{"formula": "C₄H₉NO₄S", "sg": "Pc, no. 7", "xc": "r2SCAN+D4", "formation energy [eV atom⁻¹]": -0.64}
{"formula": "Mo₄CrMn₃", "sg": "P4/mmm, no. 123", "xc": "r²SCAN", "remark": "doubtful", "formation energy [eV atom⁻¹]": 0.21}
{"formula": "argyrodite Li₆PS₅Cl", "xc": "LDA", "formation energy [eV atom⁻¹]": -1.17}
{"formula": "In3Al2P4Sb", "sg": "R3m", "xc": "SevenNet-l3i5 (machine-learned potential)", "formation energy [eV atom⁻¹]": -0.27}
{"formula": "ScCu₂Ni₂In", "sg": "P4̄m2, no. 115", "xc": "r²SCAN", "formation energy [eV atom⁻¹]": -0.34}
{"formula": "Pd₆BiTe₂", "sg": "I4mm, no. 107", "xc": "HSE06", "formation energy [eV atom⁻¹]": -0.48}
{"formula": "TlAgMnSnCl₆", "sg": "R3, no. 146", "xc": "MACE-MPA-0 (machine-learned potential)", "formation energy [eV atom⁻¹]": -1.02}
{"formula": "Hf2TiN", "sg": "Cmmm", "xc": "PET-MAD-S 1.6 (machine-learned potential)", "formation energy [eV atom⁻¹]": -0.88}